{"formula": "interstitial O near the a-Al₂O₃/a-InGa₃Zn₂O₈ interface", "case": "1.2 Å into the amorphous Al2O3 from interface 2, bonded to 1 Ga + 1 O + 1 Zn at charge +2, bonded to 2 Al + 1 Zn at charge -2", "xc": "hybrid DFT (HSE06)", "remark": "one site in one model", "net spin moment (charge state -1) [μB]": 1, "length of the O atom's shortest bond, to Al (charge state -1) [Å]": 1.82, "intrinsic atomic orbital (IAO) charge of the O atom (charge state -1) [e]": -0.83, "largest Hirshfeld spin of one atom, on O (charge state -1) [μB]": 0.58}